| compound | symmetry | case | theory | remark | result |
|---|---|---|---|---|---|
| HfO2 | Pca21 | Si on Hf's site next to interstitial O, in its lowest form at each charge | DFT-HSE06 | the supercell may bias an open shell's anisotropy; not checked against measurements | lowest of the three principal elastic dipole components, charge +1, Fermi level pinned to the VBM (positive = lattice dilation) -0.2 eV; median eigenvalue of P_ij for q = +1 and E_F = E_v (positive = lattice expansion) 3.1 eV; largest principal value of the elastic dipole tensor in charge state +1 with the Fermi level at the VBM (positive for lattice expansion) 18.5 eV |
| 4H-silicon carbide | P6_3mc | Tc(Si), ground-state configuration in each charge state | DD-r2SCAN | not checked against measurements | lowest of the three principal elastic dipole components, charge -1, Fermi level pinned to the VBM (positive = lattice dilation) 9.0 eV; median eigenvalue of P_ij for q = -1 and E_F = E_v (positive = lattice expansion) 9.0 eV; largest principal value of the elastic dipole tensor in charge state -1 with the Fermi level at the VBM (positive for lattice expansion) 12.9 eV |